Calculated properties

formula	space group	system	functional	remark	result
α-Al2O3	R-3c	Cl on O's site next to F on O's site, charge -1, spin 1/2, about C1 symmetry, nucleus: O with 3 Al at 1.76 to 1.85 Å, 2.6 Å from the atom with the most spin	DD-PBE0 on HSE06 geometries	this charge is never the stable one	¹⁷O isotropic hyperfine coupling constant -61.2 MHz; A_dip(¹⁷O) (A∥ = A_iso + 2A_dip) -6.55 MHz; e²qQ/h for ¹⁷O 3.48 MHz; spin density integrated over the atom's Voronoi cell 0.048 electrons
monoclinic HfO2	P21/c	S on O's site next to Ta on Hf's site, charge 0, spin 1/2, on the O site with 3 Hf at a mean 2.08 Å, about C1 symmetry, nucleus: O with 2 Hf at 2.06 to 2.08 Å and 1 Ta at 2.10 Å, 2.1 Å from the atom with the most spin	r2SCAN on HSE06 geometries	in a test radical the isotropic part was over 25% off the all-electron value	¹⁷O isotropic hyperfine coupling constant -2.13 MHz; A_dip(¹⁷O) (A∥ = A_iso + 2A_dip) -4.05 MHz
monoclinic ZrO₂	-	substitutional Hf on the Zr site adjacent to substitutional La on the Zr site, charge 0, spin 1/2, about C1 symmetry, nucleus: O with 1 Hf at 2.04 Å, 1 O at 2.11 Å, 1 Zr at 2.12 Å and 1 La at 2.38 Å, with the most spin	r2SCAN on HSE06 geometries	a lower, rearranged state exists; in a test radical the isotropic part was over 25% off the all-electron value	¹⁷O isotropic hyperfine coupling constant -77.4 MHz; A_dip(¹⁷O) (A∥ = A_iso + 2A_dip) -75.1 MHz